Calculated properties

Compound; Space group; System; Method; Remark; Result; measured
barium selenide BaSe2; I4/mmm; -; PBE+D3(BJ); without LO-TO splitting; top zone-centre optical mode 267 cm^-1; -
Se2SnTeZn2; I4/mmm; -; DFT (r2SCAN); -; DOS near EF (about ±0.2 eV) 0.223 states/eV per atom; -
Mg2O6SiTi; R3; +0.8% biaxial strain in the (10-10) plane; DFT (LDA); -; computed min. direct gap 3.398 eV; -
CoAuAg2 intermetallic; Pmm2; no spin; DFT (PBEsol); -; atomic volume 15.1 A^3/atom; -
SSe5Sn3; P3m1; on the lattice of Pt3SSe5; rVV10; -; DOS near EF (about ±0.2 eV) 0.277 states/eV per atom; -
In; I4/mmm; -; DFT (PBE); -; "ρ 6.930 g/cm³; mean nearest-neighbour distance 3.355 Å"; density = 7.31 g/cm³ (A6, 298 K)
CdSiCS; P3m1; -1% uniaxial strain along [0001]; DFT (PBEsol); -; CBM effective mass 0.32 m0; -
CrNbS4; Cmmm; -2% uniaxial strain along [001]; DFT (PBEsol); -; "maximum distance from Cr to its first-shell neighbors 2.345 Å; ⟨ε⊥⟩ 0.471 %"; -
ordered Ba0.5Ca0.5ZrO3; Fm-3m; -; WC; -; computed energy band gap 3.21 eV; -
GaS; -; sheet, +0.75% uniaxial strain in its plane, at right angles to a shortest lattice vector; PBE+SOC; -; computed energy band gap 2.50 eV; -
barium antimonide BaSb2; P21/m; -1.2% uniaxial strain along [001]; DFT (PBEsol); -; atomic volume 33.9 A^3/atom; -
Cu3Ag3Sn2 intermetallic; Pmm2; +2% biaxial strain in the (001) plane, other dimensions held; DFT (PBEsol); -; "mean nearest-neighbour distance 2.765 Å; shortest center-to-vertex distance in the Ag coordination polyhedron 2.784 Å; maximum distance from Ag to its first-shell neighbors 3.048 Å"; -
grattarolaite (Fe3PO7); R3m; -1.2% biaxial strain in the (0001) plane; LDA+U; not the ground state; net magnetic moment μ 1.36 μ_B/atom; -
scandium yttrium nitride Sc4YN5; I4/mmm; -; PET-OMAD-S (machine-learned potential); without LO-TO splitting; top zone-centre optical mode 648 cm^-1; -
Al2As2BiIn; P3m1; -; DFT (LDA); -; "DOS near EF (about ±0.2 eV) 0.178 states/eV per atom; G_VRH 23.31 GPa; aggregate Young's modulus Y (VRH) 61.18 GPa; elastic stiffness coefficient c11 86.26 GPa; elastic stiffness coefficient c12 37.34 GPa; elastic stiffness coefficient c13 34.82 GPa"; -
GaSn intermetallic; Imm2; -; DFT (r2SCAN); -; DOS near EF (about ±0.2 eV) 0.463 states/eV per atom; -